Simulation summary

| compound | case | theory | remark | initial-state contribution to the O 1s binding energy shift from the average over O atoms in the defect-free film [eV] | initial-state O 1s core-level binding energy shift relative to the same atom in the defect-free structure [eV] |
|---|---|---|---|---|---|
| InGaZnO$_{4}$ with an amorphous structure | O atom (bonded to 2 In and 1 Ga; 2.48 Å from the defect) at interstitial H (charge -1; as H on metal; nearest metals In at 1.7 Å, Ga at 1.9 Å, Ga at 2.9 Å, In at 3.4 Å and In at 3.5 Å) | DFT-r2SCAN | not checked against measurements; a learned potential made the glass; usually not the lowest form at this charge; without the cell's charged background, about 0.2 eV higher per unit of positive charge; with the core hole its sign may differ | -0.10 | -0.22 |